We ran LAK on r2SCAN geometries on an O atom (bonded to 2 In and 1 Zn; 3.20 Å from the defect) at interstitial H (charge +1; as a hydroxyl; nearest metals Zn at 2.2 Å, Zn at 2.4 Å, Zn at 2.4 Å, Zn at 2.5 Å and Zn at 3.2 Å) in a-InGaZnO (In:Ga:Zn = 2:1:3) (remark: such values missed their lab check; a learned potential made the glass; includes a lasting rearrangement of the glass) and found that its ¹⁷O QCC (C_Q) is 3.50 MHz.

When Bi replacing Se in As1 Ge1 Se1 in Pnna (in the growth that favours it most, with chemical potentials relative to the elements of -0.35 eV for Bi and -0.5 eV for Se) is calculated with r2SCAN+rVV10 with HSE06 band edges (remark: not converged with the cell's size; the defect may not keep this charge in a larger cell; an unsure finite-size correction; not checked against measurements), the formation energy at the VBM for charge state +4 is 1.31 eV.

We ran transition-state theory on PBEsol with r2SCAN+rVV10's prefactor on a single V adatom on Rh(100) (remark: the same calculation in r2SCAN+rVV10 missed its lab check on barriers; the prefactor is assumed, and may be tenfold off) and found that its single-path rate of place exchange between adatom and surface atom at 25 °C is 0.00015 s⁻¹, its single-path rate of place exchange between adatom and surface atom at 100 °C is 0.31 s⁻¹, its single-path rate of place exchange between adatom and surface atom at 250 °C is 1900 s⁻¹ and its single-path rate of place exchange between adatom and surface atom at 400 °C is 230000 s⁻¹.

We ran ωB97M-V//ωB97X-D3(BJ) on the gas-phase dissociation Ti(MeCp)H3⁺ (rearranged) → Ti(MeCp)H2 + H⁺ (remark: not checked against measurements; unsure, as CCSD(T) disagrees) and found that its energy change on dissociation at 0 K is 8.18 eV.

When Li-for-W substitution in amorphous W4N (mean over sites) is calculated with r2SCAN (remark: not checked against measurements; a learned potential made the glass), the substitution energy with bulk Li and bulk W as reference states is 0.68 eV.

When La on Zr's site next to Nb on Zr's site in monoclinic ZrO2 in P21/c (charge +1, spin 1/2, about C1 symmetry, nucleus: O with 2 Zr at 2.06 to 2.11 Å, 1 O at 2.10 Å and 1 La at 2.36 Å, 2.1 Å from the atom with the most spin) is calculated with HSE06 (remark: a lower, rearranged state exists), the isotropic ¹⁷O hyperfine constant A_iso is -59.2 MHz, the ¹⁷O anisotropic HFCC A_aniso (A∥ = A_iso + 2A_aniso) is -77.3 MHz, the quadrupolar coupling constant χ of oxygen-17 is -7.68 MHz, the quadrupole asymmetry parameter is 0.30, the integrated spin magnetization in the atom's Voronoi volume is 0.468 electrons and the atomic s spin population ρs (PAW sphere) is 0.010 electrons.

When a shorted capacitor of polar (Pca21) HfO2 (001) between NiO2-ended LaNiO3(001) electrodes (8 cation planes thick, cubic perovskite LaNiO3 strained to fit the film, abrupt single-domain model, polarization counted from cubic fluorite) is calculated with RPBE on r2SCAN+rVV10 geometries (remark: not checked against measurements; the electrode is strained by up to 6.6%; an electrode reconstructed; sensitive to spin; a band edge is near the Fermi level in r2SCAN+rVV10, so carriers may spill into the film), the Ez in the film (+z along the out-of-plane polarization) is -0.3 MV/cm.

When Co_5 on the (101) surface of α-cristobalite SiO2 bearing 4.9 Cl atoms per nm² (lowest form found, unreacted with the surface) is calculated with r2SCAN+rVV10 (remark: this method missed its lab check; rests on an intact structure that is metastable against reacting with the surface; the heaped form may be barely stable, or a saddle; the reference is hcp Co, though this method puts fcc lower), the formation energy per atom relative to the bulk metal is 2.59 eV.

When Tc on In's site in bixbyite In2O3 in Ia-3 (charge +3, spin 1/2, on the In site with 6 O at a mean 2.19 Å, about C2 symmetry, nucleus: In with 6 O at 2.10 to 2.39 Å, 3.92 Å from the atom with the most spin, mean of 2 alike) is calculated with HSE06 (remark: the isotropic part lacks core polarization), the principal ¹¹⁵In hyperfine coupling constant of smallest magnitude is 10.2 MHz, the A(¹¹⁵In) principal value (second largest in magnitude) is 10.3 MHz and the largest-magnitude principal component of the indium-115 hyperfine interaction is 12.3 MHz.

When a C atom (bonded to 2 O and C) of intact adsorbed EtCOOH on hydroxylated anatase TiO2 (001) facet with 4.7 singly coordinated OH groups per nm² (coverage 0.78 per nm²) is calculated with PBEsol ΔSCF on r2SCAN+rVV10 geometries (remark: the real surface's full reconstruction is left out; less sure, as electrons probably drifted into a level that the hole pulls down), the C 1s binding energy (referenced to the vacuum level of the adsorbate-free surface, calibrated to one measured line) is 294.44 eV.

When an O atom (bonded to 2 In and 1 Ga; 2.99 Å from the defect) at an O vacancy holding one H (charge +1; as H on metal; the missing O was bonded to 2 In and 2 Ga; nearest metals Ga at 2.0 Å, In at 2.0 Å, In at 2.2 Å, Ga at 2.5 Å and Ga at 3.7 Å) in amorphous In-Ga oxide (In:Ga = 2:1) is calculated with HSE06 on r2SCAN geometries (remark: such values missed their lab check; a learned potential made the glass), the ¹⁷O QCC (C_Q) is 5.68 MHz.

We ran rev-vdW-DF2 on the elementary step *SiClI3 → *SiI3 + *Cl on tetragonal-phase MoSi2(110) with mixed Mo/Si termination (remark: not checked against measurements) and found that its reaction energy with each species adsorbed separately is -0.52 eV.

We ran LAK with a full core hole on r2SCAN geometries on an O atom (neighbours Ga at 1.83 Å (which has 4 O), Zn at 1.97 Å (4 O), In at 2.20 Å (6 O)) in a-InGaZnO (In:Ga:Zn = 1:3:2) (defect-free, quenched sample 8, 1 eV broadening, energy scale calibrated to ZnO's measured peak) (remark: such values missed their lab check; a learned potential made the glass) and found that its O K-edge onset energy (σ = 0.25 Mb) is 531.40 eV, its O K-edge absorption centroid position in the 528–548 eV window is 538.49 eV, its O K-edge NEXAFS peak position (1st of 3) is 533.0 eV, its O K-edge NEXAFS peak energy (2nd peak out of 3) is 536.0 eV and its O K-edge XANES peak position (peak 3 of 3) is 542.9 eV.

We ran r2SCAN on cleavage along a (10-10) plane decorated with Li interstitials in gallium nitride (GaN) in P63mc (wurtzite structure, 1.51 Li per nm² or 1 per 4 primitive cells of the plane, neutral cell, cut between atomic planes 1.84 Å apart, with Ga and N outermost on both sides, with Li in the crystal before cleaving) (remark: on a k-mesh that may miss the band edges) and found that its calculated electronic gap (incl. any defect levels) is 0.00 eV.

When a vacancy–C defect pair (V_{Ni}–C_{i}) in trinickel silicide (Ni3Si) in Pm-3m is calculated with PBEsol + defect scattering theory (remark: not checked against measurements; may not be converged with the cell's size), the specific residual resistivity (dilute limit) is 60.0 μΩ cm per at.%.

When a Cu–Sn defect pair (Cu_{i}–Sn_{Si}) in silicon (Si) (charge 0, spin 1/2, about C2v symmetry, nucleus: Si with 4 Si at 2.34 to 2.36 Å, 4.77 Å from the atom with the most spin, mean of 2 alike) is calculated with DD-PBE0 on HSE06 geometries (remark: probably depends on the cell's size), the integrated spin magnetization in the atom's Voronoi volume is 0.021 electrons.

When a Ga dangling bond (backed by three N) with Ge in place of the Ga near the interface of Si3N4 on the polar faces of Al0.25Ga0.75N (0.6 Å into the Al0.25Ga0.75N from interface 1, the metal face, (0001), of Al0.25Ga0.75N against Si3N4) is calculated with r2SCAN (remark: one site in one model; not checked against measurements), the passivation reaction energy (negative if exothermic) exchanging atoms with Ge and α-Ga (Fermi level at mid-gap of Al0.25Ga0.75N) is 0.82 eV.

We ran r2SCAN ΔSCF on r2SCAN+rVV10 geometries on an N atom (bonded to 2 C and Ta, and to Ni of the surface) of intact adsorbed Ta(NtBu)(NEt2)3 on bare Pnma-NiSi(010) (shortest cell edge along b) (coverage 0.44 per nm²) (remark: its lab check passed, but had no case like this; the thin slab distorts; the surface is metastable, as it has a lower form) and found that its N 1s binding energy (referenced to the Fermi level, calibrated to one measured line) is 398.48 eV.

We ran LAK on r2SCAN geometries on an H atom (neighbours In at 1.87 Å (which has 5 O), In at 1.99 Å (5 O); nearest O at 2.45 and 2.68 Å) at an O vacancy holding two H (charge 0; as two H on metals; the missing O was bonded to 4 In; nearest metals In at 1.9 Å, In at 2.1 Å, In at 2.4 Å, In at 2.6 Å and In at 3.4 Å) in amorphous In-Zn oxide (In:Zn = 2:1) (remark: such values missed their lab check, which had only other elements; a learned potential made the glass) and found that its ²H QCC (C_Q) is 0.059 MHz and its η (EFG) is 0.15.

When the reaction MoCp2Cl2* → MoCpCl2* + (Cp)* on Mo(110) precovered with 14.3 Al per nm² (1.75 nm² cell) is calculated with harmonic transition-state theory on rev-vdW-DF2 (remark: this method missed its lab check on clean surfaces' barriers; only an estimate, as no saddle converged; may be too fast, as any rise to the separated fragments isn't counted), the log10(kf/s⁻¹) at 200 °C is 1.6, the log10(kf/s⁻¹) at 300 °C is 3.5, the log10(kf/s⁻¹) at 400 °C is 4.9 and the base-10 logarithm of the reactive sticking coefficient at 300 °C is -0.2.

When the Zn(C2H5)2* → Zn(C2H5)* + C2H5* step on acac-precovered Ir(111) (3.1 acac nm⁻²) (1.61 nm² cell, acac: acetylacetonate) is calculated with harmonic transition-state theory on rev-vdW-DF2 (remark: this method missed its lab check on clean surfaces' barriers; the layer has a lower arrangement that the search missed; the layer rearranges into a higher form than its reference, and a lower one may exist; the search may have missed a lower arrangement of the layer; getting through the layer probably has a higher barrier; may be too fast, as any rise to the separated fragments isn't counted), the log10(sr) at 300 °C, with sr the reactive sticking coefficient without blocking by the layer is -7.3.

When the aqueous oxidation of the Si-P bond of SiH2(OH)-PH2 (a cluster model of phosphorus-doped silicon) by H2O2 with HF (3 further explicit waters, etchant at 1 mol/L, its parts already together, multistep oxidation) is calculated with PBE0-D3(BJ)/SMD//B3LYP-D4 (remark: this method missed its lab check; the change with temperature is unreliable), the decadic logarithm of the Eyring–Polanyi rate per bond in s⁻¹ at 80 °C with the pre-formed etchant complex at 1 mol dm⁻³ is -0.3.

We ran r2SCAN on Co diffusion along the (10-12)[1-210] symmetric tilt grain boundary in hcp Ru (remark: this method missed its lab check) and found that its Q along [1-210] (formation + migration) is 3.83 eV and its Q along [10-1-1] (formation + migration) is 4.06 eV.

We ran r2SCAN on a Si–Al defect pair (Si_{Y}–Al_{Y}) in C-type yttrium oxide (charge +1, C1 symmetry, local vibrational mode: the 3rd highest of 5, mainly a stretch of O-Si) (remark: its lab check passed, but had no case like this) and found that its mode frequency (harmonic) is 769 cm⁻¹, its harmonic wavenumber for ²⁸Si → ³⁰Si isotopic substitution at the Si atom of the defect is 761 cm⁻¹ and its ¹⁸O-labelled mode wavenumber in the harmonic approximation (label replacing one ¹⁶O at 1.69 Å from the Si of the defect) is 749 cm⁻¹.